Simulation summary

formula  space group  case  theory  remark  result
the gas-phase ion-pair formation e⁻ + Mo(CO)2(N2) → Mo(CO)(N2)⁻ + CO⁺ + e⁻  -  -  CCSD(T)//ωB97X-D3(BJ)  not checked against measurements; some of this molecule's thresholds have a large triples correction; a ground state's spin is unsure  0 K thermochemical threshold energy 15.20 eV
clean Ge(100)-p(2×2) with buckled dimers  -  reaction SiH2Cl2 → SiH2Cl* + Cl*, 1.28 nm² supercell  r²SCAN+rVV10  -  Si–Ge bond length of the newly formed bond in the product 2.37 Å; Cl–Ge bond length of the newly formed bond in the product 2.22 Å
B-tantalum pentoxide  C2/c  lead incorporated on the tantalum sublattice  r²SCAN with HSE06 band edges  spin-orbit coupling matters here, and is left out; the host's gap is unsure; the carriers probably lie mostly on the host's atoms; this method missed its lab check  (−3/−1) transition level above the valence band 3.29 eV; (−3/−1) transition level below the conduction band 1.45 eV
gaseous Al(OH)3  -  -  PBE0-D3(BJ)  -  electric dipole moment 0.00 D; HOMO energy, E_HOMO -9.12 eV; computed HOMO–LUMO gap 8.18 eV; zero-point vibrational energy 108.9 kJ/mol; S°(298 K) 305 J/(mol K); strongest infrared absorption peak, harmonic wavenumber 645 1/cm
gas-phase reaction Al(CH3CH(CH2)CH3)Br2 → Al(CH3CH(CH2)CH3)Br + Br  -  -  a collision-limit estimate on ωB97M(2)//PBE0-D3(BJ) with Lindemann falloff  not checked against measurements  log10 of an upper bound on the rate constant in s⁻¹ at 300 °C, in 100 Pa of N₂ -22.1
InGaZnO₄ (amorphous, low density, 4.75 g/cm³)  -  O atom (bonded to 2 Ga and 1 Zn; 2.99 Å from the defect) at an O vacancy holding one H (charge +1; as H on metal; the missing O was bonded to 1 Ga and 3 Zn; nearest metals Ga at 1.7 Å, Zn at 2.0 Å, Zn at 2.3 Å, Zn at 2.6 Å and Ga at 3.8 Å)  HSE06 on r²SCAN geometries  such values missed their lab check; a learned potential made the glass  NQCC C_Q for ¹⁷O 3.92 MHz
the reaction AlClF2* → AlClF* + F* on Al-terminated γ-TiAl(110)  -  -  harmonic transition-state theory on RPBE//rev-vdW-DF2  -  log10 of the forward rate constant in s⁻¹ at 200 °C 6.4; log10 of the forward rate constant in s⁻¹ at 300 °C 7.6; log10 of the forward rate constant in s⁻¹ at 400 °C 8.4; 300 °C reverse rate constant per site at unit coverages, log10(k/s⁻¹) 11.2; reactive sticking coefficient at 300 °C (log10) 0.0
perovskite (CaTiO₃)_8 cell with 2 H inserted interstitially and 1 of the Ca sites left empty  -  most favorable arrangement found, cell and ions relaxed, space group P1, referred to pseudo-cubic axes a ≤ b ≤ c  DFT (LDA)  not checked against measurements; includes local shifts around the defects  average a-axis polar displacement of titanium atoms 0.029 Å; average polar shift of Ti in the b direction 0.023 Å; mean polar off-centring of titanium along the c axis 0.084 Å
Li2AgIn  F-43m  -  LAK  not checked against measurements  spin-summed Fermi surface area 31.6 Å⁻²; average Fermi velocity 11.7 ×10⁵ m/s; Fermi-level DOS per atom 0.303 states/(eV atom)
adsorbate-free Au(111) surface  -  ordered monolayer of the thiol C7H8S (R-SH → RS* + ½ H2, R = benzyl), areal density 3.43 nm⁻², 1-molecule supercell  optB88-vdW on rev-vdW-DF2 geometries  not checked against measurements; noisy by about 0.05 eV; without the herringbone reconstruction  Φ_bare 5.47 eV
monoclinic HfO2  P21/c  Ru on Hf's site, net spin 3 μB at charge +1 and 2 μB at charge 0  DD-r²SCAN  the host also self-traps holes; such values missed their lab check  vertical emission energy for radiative hole capture at charge state 0 1.40 eV; vertical photoionisation energy for hole release from charge state +1 3.07 eV
dipolar dissociation (DD) channel e⁻ + OsOF₂ → F⁻ + [OsOF]⁺ + e⁻ (gas phase)  -  -  B2GP-PLYP-D3(BJ)//ωB97X-D3(BJ)  not checked against measurements; a ground state's spin is unsure  0 K thermochemical threshold energy 10.92 eV